Calculated properties

formula; symmetry; case; method; result; measured
Be; P63/mmc; no spin; PBE; "mass per unit volume 1.89 g/cc; cohesive energy Ec 3.70 eV/atom; DOS(EF) 0.06 per eV per atom"; "Be (hcp, P63/mmc): cohesive energy 3.32 eV per atom (0 K); Be (α, hexagonal, P63/mmc): density 1.848 g/cm³ (293 K)"
AgCaSn2Te4; P4/mmm; -; r2SCAN+rVV10; net spin moment 0.00 Bohr magnetons per atom; -
CdMnO4V; Imma; -; r2SCAN+U; "mass per unit volume 5.53 g/cc; formation energy with respect to competing phases 19 meV/atom"; -
BiBrO2Tl; P4/mmm; -; r2SCAN+rVV10; bulk modulus B0 60 GPa; -
AcCl6NaRb2; Fm-3m; -; HSE06; calculated minimum direct band gap 6.05 eV; -
CeIr3B2; P6/mmm; -; PBE; net spin moment 0.10 Bohr magnetons per atom; -
B4Co3Re3W2; Pm; no spin; r2SCAN; volume per atom 10.5 Å3/atom; -
BrCl; Pbam; -; r2SCAN+rVV10; volume per atom 28.6 Å3/atom; -
Cl2O11W4; P3m1; -; r2SCAN; volume per atom 20.1 Å3/atom; -
BaBe2N2; Pmc21; -; HSE06; calculated band gap Eg 1.48 eV; -
B2H7Li; Fdd2; -; PBE; net spin moment 0.00 Bohr magnetons per atom; -
K2Ba2S3; I213; -; r2SCAN; volume per atom 30.4 Å3/atom; -
CrF3Tl; C2221; -; r2SCAN+U; ΔHf -2.38 eV/atom; -
F5LaOPa; Amm2; -; r2SCAN; "max. atomic moment 0.81 μ_B; saturation magnetic polarisation Js 0.11 T; energy gain of the FM state over the most stable alternative spin configuration 5 meV per magnetic atom"; -
Co15Ga2Y2; R-3m; -; r2SCAN; volume per atom 12.9 Å3/atom; -
Sb2O5; Ima2; -; r2SCAN; "mass per unit volume 4.56 g/cc; formation energy with respect to competing phases 173 meV/atom; cohesive energy Ec 4.00 eV/atom"; Sb2O5 (C2/c): density 6.7 g/cm³, cohesive energy 4.2 eV per atom
NaCoMoCl6; P312; -; r2SCAN+U; mass per unit volume 3.04 g/cc; -
Na2O11Pd5; Cm; -; the learned potential PET-MAD, at its own relaxed structure and not DFT's; "equilibrium volume predicted by a machine-learned interatomic potential 14.06 Å3/atom; ML-potential energy of formation for structures optimised with the same potential -0.694 eV/atom; formation energy with respect to competing phases, with relaxations and energies from the same ML interatomic potential 65 meV/atom"; -
ScInF6; I4/m; -; r2SCAN0; ΔHf -3.65 eV/atom; -
B2CsGaO5; Fdd2; -; r2SCAN+rVV10; volume per atom 15.9 Å3/atom; -
CuHgI5K2; Fmm2; -; PBEsol; ΔHf -0.71 eV/atom; -
LaMnO6Os; P312; -; PBE; magnetization μ_0M (PBE) 0.00 T; -
O7P2Rb4; Cm; -; r2SCAN; calculated minimum direct band gap 4.59 eV; -
Ag3NbS4; P-43m; -; derived from the RPA on formation and cohesion (on PBEsol's orbitals); E_form(RPA) normalised by the number of S atoms -0.92 eV; -
FeCo2Zn; Fm-3m; -; r2SCAN; "rigidity modulus 69.8 GPa; E-modulus 185 GPa"; -
O2W; Pbcn; -; r2SCAN; "rigidity modulus 132 GPa; E-modulus 345 GPa"; -
Ti3Fe3SiAs2; P-62m; -; r2SCAN; net spin moment 0.21 Bohr magnetons per atom; -
MnF3; C2/c; -; HSE06; calculated band gap Eg 3.46 eV; -
La2Pd6Cu11; R-3m; -; r2SCAN; calculated band gap Eg 0.00 eV; -
Cu2Cd3P10; R3m; -; PBE; calculated minimum direct band gap 1.04 eV; -
Br9Cs3Mo2; R3m; -; r2SCAN+rVV10; "mass per unit volume 4.67 g/cc; cohesive energy Ec 3.35 eV/atom"; -
Co2O2(SO4)·3H2O; P-1; -; r2SCAN+rVV10; volume per atom 8.5 Å3/atom; -